Task: estimate the DFT (PBEsol) result for Nb$_4$Ta$_4$SiCN$_4$ (C222).
Answer: formation enthalpy -0.70 eV atom⁻¹